According to r2SCAN+rVV10, Ga$_2$SnBi$_2$ intermetallic [No. 139] has a Re(ε) at 633 nm of -39 and an imaginary permittivity ε″ at 633 nm of 29.